Formula  Symmetry  Case  Functional  Result
CsTh$_{2}$As$_{3}$  P-3m1  -  rev-vdW-DF2  magnetic moment 0.0 μB per atom
cubic double perovskite Ba$_{2}$ZnWO$_{6}$  -  -  r2SCAN+rVV10  magnetic moment 0.0 μB per atom
AgScS$_{2}$  P3m1  start: r²SCAN  GW (G₀W₀@r2SCAN)  calculated band-gap energy 2.9 eV
Li$_{5}$GeS$_{2}$  P-3m1  -  HSE06  calculated smallest direct gap 1.72 eV; calculated band gap with SOC 1.39 eV
Y$_{3}$Zr$_{2}$Sn$_{2}$Sb  I4/mmm  -  r2SCAN  D$_{calc}$ 6.11 g/cm^3; ΔE vs. competing phases 17 meV/atom; energy of cohesion 4.96 eV atom⁻¹; total DOS at the Fermi energy 0.54 per eV per atom
ErPdSn  Pnma  -  r2SCAN  formation energy from the elements -1.0 eV atom⁻¹
La$_{3}$Th$_{2}$N$_{4}$H  Immm  -  r2SCAN  surface energy for the energetically favored orientation and termination 0.79 J/m²
MgGaAl  Pnma  -  r2SCAN  D$_{calc}$ 3.68 g/cm^3; ΔE vs. competing phases -4 meV/atom; energy of cohesion 2.84 eV atom⁻¹; total DOS at the Fermi energy 0.28 per eV per atom